Simulation summary

Task: estimate the ωB97M-V//ωB97X-D3(BJ) result for the gas-phase dissociation Se(NH2)(NEt2)⁻ → Se(NH2)⁻ + NEt2 (remark: not checked against measurements; the ion is at best metastable).
Answer: dissociation energy at 0 K 0.44 eV

Q: What does HSE06 on r2SCAN geometries give for an O atom (bonded to 2 In, 1 Ga and 1 Zn; 3.98 Å from the defect) at interstitial H (charge -1; as a hydroxyl; nearest metals Zn at 2.2 Å, In at 2.4 Å, In at 2.6 Å, Zn at 2.7 Å and Zn at 2.8 Å) in amorphous 2:1:3 indium-gallium-zinc oxide (remark: such values missed their lab check; a learned potential made the glass; it may ionize in a larger cell; metals trap two of the electrons, and in HSE06 such forms are almost never as stable as charge +1)?
A: The quadrupole coupling C_Q of ¹⁷O is 3.41 MHz.

Q: What does PBEsol on r2SCAN+rVV10 geometries give for a T-phase (P4mm) PbTiO₃ (001) layer between two grounded Pt (001) contacts (17 cation planes thick, ending in PbO, fcc Pt strained to fit the film, abrupt single-domain model, with Ba in place of all the outermost cations at its top interface, polarized toward the top interface) (remark: not checked against measurements; carriers spilled into the film in r2SCAN+rVV10, so barriers and fields reflect a pinned band edge, not the interface)?
A: The out-of-plane electric field in the film (negative if it opposes the polarization) is -3.4 MV/cm.

Task: estimate the r2SCAN on r2SCAN+rVV10 geometries result for a C atom (in C6H18MoN3; bonded to 3 H and N; one of 6 alike) of the adsorbed product of the step O-H* + Mo(NMe2)4 → O-Mo(NMe2)3* + HNMe2 on α-cristobalite SiO2(101) with 4.9 single silanols per nm² (coverage 0.61 per nm²) (remark: the product may have lower forms).
Answer: Bader charge of C (ground state) 0.39 e, Bader charge of C (with the core hole, counting its charge) -0.75 e, adsorbate's gain of Bader electrons with the core hole (which overstates the charge transfer) 0.10 and range of the initial-state C 1s shifts over the like atoms (highest less lowest) 0.24 eV